DFT results

According to PBEsol, a sheet of Ga4SeS3 (remark: doubtful) has an IP of 6.16 eV.
At the LDA level, a freestanding sheet of SnSb2Te4 (ε_biax = +1.5% in plane) shows an IP of 5.04 eV.